monoclinic MgInAl [C2/m] by r2SCAN → mean atoms-in-molecules (AIM) charge on Mg 1.46 e, mean atoms-in-molecules (AIM) charge on In -0.63 e, mean atoms-in-molecules (AIM) charge on Al -0.83 e